Calculations on Ru$_{i}$ in Nb (Im-3m, #229) with r2SCAN meta-GGA yield a Bader charge on Ru of -1.53 e, a Ru magnetic moment of 0.0 μ_B, a relaxation volume of 22.9 Å³ and a d$_{min}$(Ru-Nb) of 2.32 Å.